First-principles data

the Si atom at the Σ3 twist boundary on the (110) plane of bcc W (one solute atom per 0.85 nm²) was studied in RPBE (remark: the same calculation in r2SCAN missed its lab check), where its segregation energy from a substitutional site in bulk W (negative if bound) (most stable site) equals -0.31 eV.